Computed values

Sr2CaPd4In3 (P-4m2), neutral vacancy on the indium sublattice (V_In) (5-fold site), 30-atom cell, chemical potentials of the pure elements by DFT-r2SCAN -> formation energy 1.54 eV
CsLaIn2Br6 (R3), neutral vacancy on the cesium sublattice (V_Cs), 40-atom cell, chemical potentials of the pure elements by vdW-DF2 (remark: doubtful: it includes the strain energy of another functional's geometry) -> formation energy 4.31 eV
BaPt2P2 (I4/mmm), neutral phosphorus-on-platinum antisite (P_Pt), 25-atom cell, chemical potentials of the pure elements by DFT-PBEsol -> formation energy 0.30 eV
H8CdCuO4Cl4 (P-1), neutral Cd interstitial, 36-atom cell, from the pure elements by DFT-HSE06 (remark: doubtful: it includes the strain energy of another functional's geometry) -> formation energy -0.54 eV